{"formula": "a-InZnO (In:Zn = 2:1)", "case": "H atom (neighbours Zn at 1.72 Å (which has 3 O), In at 1.87 Å (3 O); nearest O at 2.65 and 2.77 Å) at an O vacancy with one H 3.3 Å away (charge 0; as H on metal; the missing O was bonded to 1 In and 2 Zn; the metals nearest to the vacant site are In at 2.0 Å, In at 2.0 Å, In at 2.6 Å, In at 2.7 Å and In at 3.8 Å)", "xc": "r²SCAN", "remark": "not checked against measurements; a learned potential made the glass; it may ionize in a larger cell; this form is never the stable one in HSE06", "¹H isotropic hyperfine coupling constant [MHz]": 121, "smallest-magnitude eigenvalue of the ¹H hyperfine matrix [MHz]": 119, "middle eigenvalue of the ¹H hyperfine matrix (ordered by magnitude) [MHz]": 120, "¹H hyperfine coupling tensor principal component (largest in magnitude) [MHz]": 124}
{"formula": "amorphous InGaZnO4", "case": "H atom (neighbours Zn at 1.71 Å (which has 3 O), Zn at 1.76 Å (3 O); nearest O at 2.82 and 2.90 Å) at an O vacancy holding one H (charge 0; as H on metal; the missing O was bonded to 1 Ga and 2 Zn; nearest metals Ga at 1.9 Å, Zn at 1.9 Å, Zn at 2.2 Å, Zn at 3.4 Å and Ga at 3.8 Å)", "xc": "r²SCAN", "remark": "not checked against measurements; a learned potential made the glass; it may ionize in a larger cell; this form is never the stable one in HSE06", "¹H isotropic hyperfine coupling constant [MHz]": 101, "smallest-magnitude eigenvalue of the ¹H hyperfine matrix [MHz]": 95.0, "middle eigenvalue of the ¹H hyperfine matrix (ordered by magnitude) [MHz]": 97.0, "¹H hyperfine coupling tensor principal component (largest in magnitude) [MHz]": 110}
{"formula": "amorphous In-Ga-Zn-O (In:Ga:Zn = 2:3:1)", "case": "H atom (neighbours Ga at 1.57 Å (which has 3 O); nearest O at 2.49 and 2.64 Å) at an O vacancy with one H 6.0 Å away (charge 0; as H on metal; the missing O was bonded to 1 In and 2 Ga; the metals nearest to the vacant site are In at 2.0 Å, Zn at 2.2 Å, Ga at 2.5 Å, Ga at 3.0 Å and In at 3.1 Å)", "xc": "r²SCAN", "remark": "not checked against measurements; a learned potential made the glass; this form is never the stable one in HSE06", "¹H isotropic hyperfine coupling constant [MHz]": 5.1, "smallest-magnitude eigenvalue of the ¹H hyperfine matrix [MHz]": 4.3, "middle eigenvalue of the ¹H hyperfine matrix (ordered by magnitude) [MHz]": 4.6, "¹H hyperfine coupling tensor principal component (largest in magnitude) [MHz]": 6.5}
{"formula": "amorphous In-Ga-Zn-O (In:Ga:Zn = 3:1:1)", "case": "H atom (neighbours In at 1.83 Å (which has 5 O), In at 1.97 Å (4 O); nearest O at 2.79 and 2.79 Å) at an O vacancy holding one H (charge 0; as H on metal; the missing O was bonded to 3 In; nearest metals In at 2.0 Å, In at 2.1 Å, In at 2.1 Å, Ga at 3.5 Å and In at 3.8 Å)", "xc": "r²SCAN", "remark": "not checked against measurements; a learned potential made the glass; it may ionize in a larger cell; this form is never the stable one in HSE06", "¹H isotropic hyperfine coupling constant [MHz]": 96, "smallest-magnitude eigenvalue of the ¹H hyperfine matrix [MHz]": 93.0, "middle eigenvalue of the ¹H hyperfine matrix (ordered by magnitude) [MHz]": 94.0, "¹H hyperfine coupling tensor principal component (largest in magnitude) [MHz]": 100}
{"formula": "amorphous In-Ga-Zn oxide (In:Ga:Zn = 4:2:3)", "case": "H atom (neighbours Ga at 1.68 Å (which has 2 O), Zn at 1.91 Å (4 O); nearest O at 2.64 and 2.94 Å) at an O vacancy holding one H (charge 0; as H on metal; the missing O was bonded to 1 In, 1 Ga and 1 Zn; nearest metals Ga at 2.1 Å, Zn at 2.2 Å, In at 2.5 Å, Zn at 3.0 Å and Zn at 3.5 Å)", "xc": "r²SCAN", "remark": "not checked against measurements; a learned potential made the glass; it may ionize in a larger cell; this form is never the stable one in HSE06", "¹H isotropic hyperfine coupling constant [MHz]": 98, "smallest-magnitude eigenvalue of the ¹H hyperfine matrix [MHz]": 94.0, "middle eigenvalue of the ¹H hyperfine matrix (ordered by magnitude) [MHz]": 96.0, "¹H hyperfine coupling tensor principal component (largest in magnitude) [MHz]": 104}